[AM05] MnTi2Se4 (C2/m, #12), moments aligned in the same direction: calculated band-gap energy = 0.00 eV